compound & space group & case & functional & remark & result \\
\hline
diamond cubic elemental silicon & - & pair made of a substitutional antimony atom and the silicon self-interstitial, charge 0, spin 1/2, about Cs symmetry, nucleus: Si with 4 Si at 2.32 to 2.37 Å, 5.08 Å from the atom with the most spin, mean of 2 alike & DD-PBE0 on HSE06 geometries & - & site spin magnetisation (Voronoi-cell integration) 0.028 electrons \\
melt-quenched amorphous InGaZnO4 (quench rate 270 K/ps) & - & In atom (bonded to 6 O; 2.54 Å from the defect) at interstitial H (charge -1; as a hydroxyl; nearest metals Zn at 2.5 Å, In at 2.5 Å, In at 2.7 Å, Zn at 2.7 Å and Zn at 2.8 Å) & LAK on r²SCAN geometries & such values missed their lab check, which had only other elements; a learned potential made the glass; the structure isn't a minimum in HSE06; it may ionize in a larger cell; metals trap two of the electrons, and in HSE06 such forms are almost never as stable as charge +1; includes a lasting rearrangement of the glass & ¹¹⁵In nuclear quadrupole coupling constant (C_Q) -113 MHz \\
extra antimony atom in CH2-bridged organosilicate glass (SiCOH) with a CH2 bridge fraction of 0.25 & - & q = +1 e, Fermi level in mid-gap, arithmetic mean over the global-minimum sites of the cells & HSE06 on r²SCAN geometries & not checked against measurements; the glass is a bond-switching model & incorporation energy relative to an isolated Sb atom 0.44 eV \\
amorphous InGaZn4O7 capped with amorphous Al2O3 & - & mean line of the regular Al atoms inside the amorphous Al2O3 in a stack & HSE06 ΔSCF & one small model of the interface & ECL(Al 2p) − E_VBM(a-InGaZn4O7) on a binding-energy scale calibrated to one measured line 72.05 eV \\
bulk solid Sc(C5H5)3 & - & molecular crystal, space group P212121, 4 formula units per primitive cell, hypothetical packing copied from the Yb analogue & rev-vdW-DF2 & - & ρ_calc 1.423 g/cm^3; shortest unit-cell edge 7.846 Å; second-shortest cell length 8.101 Å; largest of the lattice parameters a, b and c 17.641 Å; lowest optical phonon frequency ω_opt(Γ) 35 1/cm \\
MgAg2In & Fm-3m & (001) top surface, current in that plane and perpendicular to [110], single crystal with fully diffuse surfaces & r²SCAN + a Boltzmann size-effect model & not checked against measurements; its bulk resistivity comes from a calculation that missed its lab check; the lattice has imaginary phonons at 295 K in one or more functionals & resistivity at 295 K for a film thickness of 5 nm 18.0 μΩ cm; resistivity at 295 K for a film thickness of 10 nm 12.8 μΩ cm; resistivity at 295 K for a film thickness of 20 nm 9.67 μΩ cm \\
one Sr atom on free-standing graphene with a six-atom hole (one ring) whose 6 rim atoms each carry one H & - & at the transition state for passing through & r²SCAN+rVV10 & the spin state depends on the k-mesh & Hirshfeld spin population of Sr, N↑ − N↓ 0.19 μ_B; net spin magnetization 1.96 μ_B \\
dissociative electron ionisation of an isolated ZrCl(OH)3 molecule giving neutral Zr(OH)3, Cl⁺ and 2 outgoing electrons & - & - & r²SCAN-D4//ωB97X-D3(BJ) & not checked against measurements & 0 K thermochemical limit for the reaction 18.17 eV \\
amorphous SiOₓ with x = 1.75 (modelled as Si40O70) & - & reaction Si-O + HF → Si-F + H-O of one molecule with one Si-O bond, at one 1.63 Å bond picked for a low transition state, with the attacked Si bonded to 4 O, and the leaving O to 2 Si at an angle of 119° to the bond & transition-state theory on r²SCAN+rVV10 & not checked against measurements; the glass is a bond-switching model; the attacked bond doesn't fully break; no tunnelling or back reaction & log10(A/s⁻¹) at 25 °C (ZPE term included in A) 13.9; log10(k/s⁻¹) at 400 °C, with the molecule already next to the bond 7.3; base-10 logarithm of the per-bond reaction rate in s⁻¹ under equilibrium with the gas phase (p = 1 bar, T = 400 °C) 2.7; log10(A/s⁻¹) at 400 °C (ZPE term included in A) 13.1; log10(k/s⁻¹) at 900 °C, with the molecule already next to the bond 9.5; base-10 logarithm of the per-bond reaction rate in s⁻¹ under equilibrium with the gas phase (p = 1 bar, T = 900 °C) 3.9 \\
hydroxylated β-Ga2O3(010), with 5.8 terminal OH and 5.8 bridging OH per nm², after replacing 5.8 OH per nm² by F & - & 1.37 nm² cell & r²SCAN+rVV10 & - & mean Bader charge of added F bonded to 1 Ga -0.75 e; mean F-Ga bond length for added fluorine bonded to 1 Ga 1.787 Å \\
the reaction CCN* → C2* + N* on Si-terminated C54-TiSi2(111) & - & - & RPBE//rev-vdW-DF2 & not checked against measurements; the surface itself rearranges & energy change of the surface reaction, each species adsorbed on its own -0.14 eV \\
amorphous Ga-Zn-O with Ga:Zn = 1:1 & - & Zn atom (neighbours O at 1.93, 1.98 and 2.10 Å; nearest metal Ga at 2.84 Å; 1.86 Å from the defect) at an O vacancy (charge +1; the missing O was bonded to 2 Ga and 2 Zn; nearest metals Zn at 1.9 Å, Ga at 2.0 Å, Ga at 2.5 Å, Zn at 2.6 Å and Zn at 3.1 Å) & LAK on r²SCAN geometries & a learned potential made the glass; this form is never the stable one in HSE06 & site-projected s spin magnetisation (PAW sphere) 0.055 electrons; p contribution to the atom's net spin in its projector augmented-wave (PAW) sphere 0.053 electrons; d spin density integrated over the atom's PAW sphere 0.007 electrons \\
wurtzite-type GaN with strontium substituted on 12.5% and tin on 12.5% of the cation sites & - & fully relaxed, single Ga36Sr6Sn6N48 SQS & r²SCAN & not checked against measurements; the gap is narrow, which makes responses unsure & c-axis longitudinal speed of sound under open-circuit conditions 6.84 km s⁻¹ \\
Cu & Fm-3m & cleavage through a sheet of interstitial H in the (111) plane, 36.17 H per nm² or 2 per primitive cell of the plane, neutral cell, cut between atomic planes 2.06 Å apart & PBEsol on rescaled r²SCAN geometries & not checked against measurements; the guests by themselves already part the crystal & relaxed cleavage energy (sum over both faces) 0.068 J/m2 \\
bare Ru(0001) versus methylated amorphous SiO2 (a model of SiOCH), with 2.8 Si-CH3 and 1.4 OH per nm² & - & initial uptake of tricarbonyl(trimethylenemethane)ruthenium after the inhibitor N,N-dimethylaniline (100 Pa; a full layer wherever it stays), precursor partial pressure 10 Pa & transition-state theory on rev-vdW-DF2//r²SCAN+rVV10 (no better than guessing on published processes) & this method missed its lab check on sticking probabilities; first steps on ideal surfaces, not a film's selectivity; one patch of a glass that a learned potential made; the slab may have a lower form; this approach missed its lab check on selectivity; uptake on Ru(0001) is rough; uptake on SiOCH may be too low & log10(R_Ru(0001)/R_SiOCH) for uptake at 150 °C -5.5 \\
α-quartz SiO2(0001) with 9.7 geminal silanols per nm² & - & ordered monolayer of the silanetriol C8H20O3Si (O-H* + R-Si(OH)3 → O-Si(OH)2R* + H2O, R = octyl) & r²SCAN+rVV10 on rev-vdW-DF2 geometries & this kind of calculation missed its lab check; the silanes aren't cross-linked & optimal packing density in terms of energy per molecule, comparing 3.25 and 4.87 4.87 molecules/nm² \\
gaseous Co(MeCp)(C4H6) & - & C4H6: butadiene & ωB97M-V//PBE0-D3(BJ) & - & spin multiplicity of the lowest-energy spin state 1 \\
aqueous Si-O bond rupture in the Si(NHSiH3)2(OH)-OSiH3 cluster model of Si oxynitride with F⁻ as the etching species & - & 3 additional explicit water molecules, 1 M etchant, associative mechanism & ωB97M-V/SMD//B3LYP-D4 & this method missed its lab check; the change with temperature is unreliable & effective activation Gibbs energy at 80 °C (maximum rise above the lowest preceding minimum, reactants included) 80.8 kJ mol⁻¹; lg(k/s⁻¹) per bond from Eyring theory at 80 °C and c(etchant) = 1 mol/L 0.9 \\
a free-standing (001) film of 6 cation layers cut from polar orthorhombic (Pca21) ZrO2 & - & polar axis c, with 2 H2O taken up on each face and 1 × (H⁺ taken off on the positive face and H⁺ added on the negative face) per 27 Å² cell & PBEsol on r²SCAN+rVV10 geometries & not checked against measurements; sensitive to the arrangement of H & E_vac at the face with positive polarisation charge referenced to E_vac at the face with negative polarisation charge 0.46 eV \\
wurtzite zinc monoxide & P63mc & silicon replacing zinc, charge +2, C3v symmetry, local vibrational mode: the 3rd highest of 3, mostly of atoms other than the defect's Si & RPBE at r²SCAN's lattice & its lab check passed, but had no case like this & harmonic wavenumber ν̃ 762 1/cm \\
H_i near the SiO2/Si-strained Si0.75Ge0.25(001) interface & - & 5.4 Å from interface 1 in a-SiO2, bonded to 1 O for q = +1 and to 1 Si for q = -1 & r²SCAN & one site in one model; its depth differs with its charge; the same calculation in HSE06 missed its lab check & ε(+1/-1) − E_VBM, Si0.75Ge0.25 0.20 eV \\
tetragonal P42/nmc ZrO2 with Lu and Ta substituting 6.25% and 6.25% of the cations, respectively & - & fully relaxed, single Zr28Lu2Ta2O64 SQS & r²SCAN+rVV10 & - & unit-cell volume per cation site 33.65 Å^3 \\
gaseous BF(OH2)⁺ & - & doublet, cation of: aquafluoroboron & ωB97X-D3(BJ) & - & ZPE 0.832 eV; lowest harmonic vibrational wavenumber 348 1/cm; highest harmonic frequency 3718 1/cm \\
O at the asymmetric 35.4° grain boundary (1 -4 1)/(-11 -4 5) (Σ27) in bcc Mo & - & lowest arrangement found, 1.58 solute atoms per nm² & r²SCAN + Landauer transport & this method missed its lab check on pure metals' clean boundaries; the solute changed the boundary's structure & additional specific resistance due to the solute 0.109 fΩ m²; RA 1.05 fΩ m²; 1 − T̄ for electrons incident from the (1 -4 1) grain (T̄ = mean transmission probability) 56.6 %; 1 − T̄ for electrons incident from the (-11 -4 5) grain (T̄ = mean transmission probability) 55.9 %; Landauer G/A 0.5338 ×10¹⁵ S/m² \\
interstitial oxygen in an a-Al2O3 stack contacted on both sides by TiN(001) electrodes & - & 2.5 Å deep in the electrode from interface 1, areal density 8.6×10¹³ cm⁻² & LAK & one site in one model; the defect moves or rebonds away from this site; includes a wider rearrangement of the stack; not checked against measurements & E_f at the electrode's EF (O2 molecule reference) 0.57 eV \\
amorphous Al2O3 capped with amorphous ZrO2 & - & O vacancy (charge 0; 3.1 Å into the amorphous Al2O3 from the interface; nearest its centre are Al at 1.4 Å, Al at 1.6 Å and O at 2.4 Å) in a stack & PBEsol on HSE06 geometries & atoms' shifts narrowly missed their lab check; one small model of the interface; includes a wider rearrangement of the stack & defect-induced Al 2p BE shift in the initial-state approximation (one atom, 3.1 Å from the defect center) 0.05 eV; defect-induced O 1s BE shift in the initial-state approximation (one atom, 3.3 Å from the defect center) -0.09 eV; defect-induced Al 2p BE shift in the initial-state approximation (one atom, 3.4 Å from the defect center) 0.04 eV; defect-induced O 1s BE shift in the initial-state approximation (one atom, 3.4 Å from the defect center) 0.07 eV \\
amorphous Ga-Zn-O with Ga:Zn = 1:2 & - & O atom (of a hydroxyl; neighbours Ga at 1.92 Å (which has 4 O), Zn at 1.98 Å (4 O); H at 0.969 Å; 0.97 Å from the defect) at interstitial H (charge -1; as a hydroxyl; nearest metals Ga at 2.3 Å, Zn at 2.4 Å, Ga at 2.7 Å, Ga at 2.8 Å and Zn at 2.9 Å) & r²SCAN & not checked against measurements; a learned potential made the glass; metals trap two of the electrons, and in HSE06 such forms are almost never as stable as charge +1; without the cell's charged background, about 0.2 eV higher per unit of positive charge; with the core hole its sign may differ & initial-state O 1s binding energy relative to the average for oxygen in the defect-free film 0.87 eV; ΔEB(O 1s, initial state) with respect to the same site in the defect-free cell 1.02 eV \\
m-Hf0.5Zr0.5O2 (001) slab in vacuum (P21/c, 4 cation layers) & - & Hf planes alternating with Zr planes, no capping or adsorbates & r²SCAN+rVV10 & not checked against measurements & effective coordination number in cation layer 1, counted from the surface with the higher vacuum level 4.8; effective coordination number in cation layer 2, counted from the surface with the higher vacuum level 6.1; effective coordination number in cation layer 3, counted from the surface with the higher vacuum level 6.0; effective coordination number in cation layer 4, counted from the surface with the higher vacuum level 4.8 \\
monoclinic hafnium dioxide & - & pair made of carbon replacing oxygen and sulfur replacing oxygen, charge state -2, at two O sites coordinated by 4 Hf at 2.14–2.25 Å and 3 Hf at 2.04–2.14 Å, respectively & r²SCAN & such values missed their lab check & initial-state O 1s ΔBE referenced to the defect-free host (1 atom, distance to defect center 4.0 Å, algebraic maximum over 3 nonequivalent sites at that distance) -0.36 eV \\
ruthenocene (RuCp2) on the adsorbate-free Pd(111) surface & - & non-dissociative adsorption, θ = 0.95 nm⁻² & rev-vdW-DF2 & the same calculation in r2SCAN+rVV10 missed its lab check & binding energy to the surface (negative if bound) -0.94 eV \\
nickel monoaluminide & Pm-3m & hafnium diffusion via vacancies, substituting for Al, as a complex with a vacant Al site & r²SCAN & not checked against measurements & vacancy–solute binding energy, positive for attraction 0.46 eV \\
3C-SiC & F-43m & interstitial H, charge +1, no free-carrier scattering, 1e20 defects/cm³, 300 K, relaxation-time approximation & r²SCAN + T-matrix and Boltzmann transport & this method missed its lab check on dopants that give free carriers; the defect's scattering is probably a little low; rough, as an atom is too loosely held to be harmonic; its structure depends on the supercell's size & ν at 50% cumulative κL 7.2 THz; MFP at the 50% point of the phonon thermal conductivity accumulation function 110 nm \\